crystal & system & method & remark & result \\
\hline
the gas-phase addition OsO4 + SiH2Cl2 → OsO3(SiH2ClO)Cl & - & r2SCAN-D4//ωB97X-D3(BJ) & not checked against measurements & enthalpy barrier at 298 K with respect to the free reactants on the singlet potential energy surface 95.6 kJ mol⁻¹ \\
Zn$_{2}$SnO$_{4}$ (P$_{4122}$), with 6.25% of O replaced by Cl (3.1 × 10^21 cm^-3) & periodic array of neutral dopants, site beside 3 Zn and 1 Sn, at the undoped r2SCAN lattice, no spin-orbit coupling & TASK on r2SCAN geometries & not checked against measurements & Fermi level position with respect to the conduction band edge (E$_{F}$ − E$_{c}$) 1.737 eV \\